Computed values

Compound; Space group; System; Functional; Remark; Lowest optical phonon at the zone centre (negative if imaginary) [cm⁻¹]
CaGa2; P63/mmc; +2% biaxial strain in the (0001) plane; optB88-vdW; doubtful: the pseudopotential, basis or grid may have caused an error; 100.6